Calculated properties

Task: estimate the r2SCAN meta-GGA result for tetragonal Li2Mg2NiIrSn2 (P-4m2).
Answer: absorptive part of the interband relative permittivity at 3 eV 11 and absorptive part of the interband relative permittivity at 5 eV 8.2